r2SCAN molecular dynamics predicts that the recoil ejection of F from the surface of fluorinated α-phase Al₂O₃(0001), 5.1 terminal and 5.1 bridging fluorine atoms per square nanometre (F bonded to 3 Al atoms of the slab and 2.33 Å lower than the highest atom, initial velocity along the outward normal, 1.37 nm² supercell, T = 0 K) (remark: not checked against measurements) has a recoil energy threshold of 14.5 eV and a ratio of threshold recoil energy to frozen-atom removal energy of 1.83.